Crystal; Method; Remark; ΔH_298K for the reaction [eV]
balanced reaction RuO₄(g) + 8 N₂H₄(g) ⟶ Ru(s) + 4 H₂O(g) + 8 N₂(g) + 12 H₂(g); ωB97M(2) with measured sublimation enthalpies; the same calculation in ωB97M-V missed its lab check; -14.79
the reaction MoH2Cp2(g) + 6 O3(g) → Mo(s) + 8 CO2(g) + 2 CO(g) + 6 H2(g); ωB97M(2) with measured sublimation enthalpies; the same calculation in ωB97M-V missed its lab check; -47.91
the reaction RhCl(PF3)2(g) + 1/3 Al(CH3)3(g) → Rh(s) + 1/3 AlCl3(g) + 2 PF3(g) + 1/2 C2H6(g); ωB97M-V with measured sublimation enthalpies; this method missed its lab check; -1.91